Simulation summary

1. TaAlSrBaO6 (space group P63/mmc), (10-12) surface plane: r2SCAN γ_surf 1.58 J/m2